Simulation summary

1. GaN, Mn_Ga-H_i associate, charge 0, spin 5/2, about C3v symmetry, nucleus: Ga with 4 N at 1.93 to 1.95 Å, 3.85 Å from the atom with the most spin, mean of 3 alike: r2SCAN on HSE06 geometries ⁶⁹Ga quadrupole coupling constant 11.0 MHz, atomic spin population (Voronoi partitioning) 0.000 electrons